Computed values

Crystal; Case; Functional; Remark; Result
bare TiN(100); "reaction Mo(CO)6 → Mo(CO)5* + CO* at a full inhibitor layer of butylphosphonic acid (bound by BuPO3H2 → PC4H10O3* + ½ H2; 5.6 per nm²), 1.78 nm² cell, gas at 10 Pa"; transition-state theory on optB88-vdW//r²SCAN+rVV10; "not checked against measurements; a surface atom is drawn up, over an unknown barrier; from a constrained structure, not a true saddle; its electronic state is in doubt; with estimated vibrations"; log10 of the rate constant from the adsorbed state in s⁻¹ at 250 °C -74.1
clean W(110); "reaction [C6H6N]* + WF6 → F* + [C6H6N]WF5* at a full inhibitor layer of aniline (bound by aniline → C6H6N* + ½ H2; 2.7 per nm²), 1.48 nm² supercell, gas pressure 10 Pa"; transition-state theory on rev-vdW-DF2//r²SCAN+rVV10; "not checked against measurements; from a constrained structure, not a true saddle; with estimated vibrations"; log10 of the back-reaction rate constant in s⁻¹ at 400 °C 5.6
clean Cu(110); "MoO2Cl2 adsorbed on a full inhibitor layer of aniline (bound by aniline → C6H6N* + ½ H2; 3.7 per nm²), less one molecule per cell,, supercell area of 1.08 nm²"; optB88-vdW//r²SCAN+rVV10; not checked against measurements; molecular ΔE_ads (negative for binding) -2.28 eV
aminated (001) surface of monoclinic HfO2 with bridging NH2 and OH densities of 3.8 and 3.8 nm⁻², respectively; tricarbonyl(trimethylenemethane)ruthenium adsorbed, supercell area of 1.06 nm²; HSE06-D3(BJ)//r²SCAN+rVV10; "not checked against measurements; a lower, reacted state exists; the slab has a lower form"; molecular ΔE_ads (negative for binding) -0.74 eV
clean Ru(0001); "reaction HfCl4 → HfCl3* + Cl* at a full inhibitor layer of pivalic acid (bound by tBuCOOH → C5H9O2* + ½ H2; 3.8 per nm²), less one molecule per cell,, 1.57 nm² supercell, gas pressure 10 Pa"; transition-state theory on optB88-vdW//r²SCAN+rVV10; "not checked against measurements; from a constrained structure, not a true saddle; the inhibitors move aside, over an unknown barrier; the rate leaves out the wait in a deeper state, so may be far too fast; the top may be a constrained point on the way into the layer; with estimated vibrations"; log10(r_net / s⁻¹) per site at 350 °C, competing reactions neglected -1.3
α-cristobalite SiO2(101) with 4.9 Si-H per nm²; reaction Si-H* + RuO4 → Si-(RuO4·H)*, 1.63 nm² cell; ωB97M-V//r²SCAN+rVV10; "r2SCAN+rVV10 missed its lab check on barriers; a lower, reacted state exists"; reaction barrier from the adsorbed state 0.56 eV
(0001)-oriented wurtzite ZnO with a hydroxyl-terminated surface carrying 5.6 bridged OH groups/nm²; "reaction O-H* + HfCl4 → O-HfCl3* + HCl at a full inhibitor layer of aniline (bound by aniline + OH* → C6H6N* + H2O; 4.9 per nm²), less one molecule per cell,, 1.44 nm² supercell, gas pressure 10 Pa"; transition-state theory on r²SCAN+rVV10; "not checked against measurements; from a constrained structure, not a true saddle; other bonds change too; the polar slab has an unscreened field; the reference layer relaxed to a lower form; the true top may be higher; with estimated vibrations"; "log10(r_net / s⁻¹) per site at 150 °C, competing reactions neglected -10.2; log10(r_net / s⁻¹) per site at 250 °C, competing reactions neglected -8.4; log10(r_net / s⁻¹) per site at 350 °C, competing reactions neglected -7.2"
clean Mo(110); "triisobutylaluminium adsorbed on a full inhibitor layer of (dimethylamino)trimethylsilane (bound by SiMe3(NMe2) → SiC5H14N* + ½ H2; 2.0 per nm²), supercell area of 1.54 nm²"; r²SCAN+rVV10; not checked against measurements; molecular ΔE_ads (negative for binding) -0.90 eV
bare CoSi2(111), ending in a Si-Co-Si trilayer; "HfCl4 adsorbed on a full inhibitor layer of butanethiol (bound by BuSH → C4H9S* + H*; 3.6 per nm²), 1.10 nm² cell"; rev-vdW-DF2//r²SCAN+rVV10; not checked against measurements; molecular ΔE_ads (negative for binding) -0.37 eV